zinc-blende Sn₀.₅Ge₀.₅
functional: a learned potential, in random cells that it relaxed and DFT didn't
MLIP ordering energy (MLIP-relaxed cells, no DFT relaxation): 30 meV/atom

Lu₃Co₂Si₃ in Cmcm, pair: Co Si
functional: a learned potential, in random cells that it relaxed and DFT didn't
MLIP ordering energy (MLIP-relaxed cells, no DFT relaxation): 231 meV/atom